DFT results

With r²SCAN+rVV10, we obtain for a parallel bilayer of PtS2 on H-MoTe2 with its upper layer shifted 5/6 of the cell's long diagonal from AbA AbC stacking (sites lettered from the bottom, anions in capitals, strained to a common lattice, AbA BcA is at 1/3) (remark: not checked against measurements) an energy difference ΔE with respect to the AbA BcA stacking order of 70.36 meV per unit cell, a vdW gap d_vdW (atomic plane to atomic plane) of 3.675 Å and an electrostatic potential offset between vacuum plateaus (top minus bottom) of -163.8 mV.